Formula	Symmetry	Case	Theory	Remark	Result
Al7GaN8	Cm	Er on the Ga site, an ordered alloy	r2SCAN	-	Bader charge of the Er atom (defect charge 0) 1.89 e
α-N4Si3	P31c	Er on the Si site, on the 6c site with 4 N neighbours at a mean 1.74 Å	r2SCAN	-	Bader charge of the Er atom (defect charge +1) 2.07 e; Bader charge of the Er atom (defect charge 0) 2.05 e; Bader charge of the Er atom (defect charge -1) 1.96 e
Al7InN8	Cm	Er on the In site, an ordered alloy	r2SCAN	-	Bader charge of the Er atom (defect charge 0) 1.87 e
monoclinic HfO2	P2_1/c	Er on the Hf site	r2SCAN	-	Bader charge of the Er atom (defect charge +1) 2.19 e; Bader charge of the Er atom (defect charge -1) 2.20 e
ZnInGaO4	R3m	Er on In's site	r2SCAN	-	Bader charge of the Er atom (defect charge 0) 2.21 e
alpha-Al2O3	R-3c	Er on Al's site	r2SCAN	-	Bader charge of the Er atom (defect charge 0) 2.14 e
Al3GaP4	P-43m	Er on the Al site, an ordered alloy	r2SCAN	-	Bader charge of the Er atom (defect charge 0) 1.75 e
bixbyite In2O3	-	Er on the In site, on the 24d site with 6 O neighbours at a mean 2.19 Å	r2SCAN	this charge state isn't settled	Bader charge of the Er atom (defect charge +2) 2.17 e
Si2ON2	Cmc21	Er on Si's site	r2SCAN	this charge state isn't settled	Bader charge of the Er atom (defect charge +3) 2.13 e; Bader charge of the Er atom (defect charge -1) 2.04 e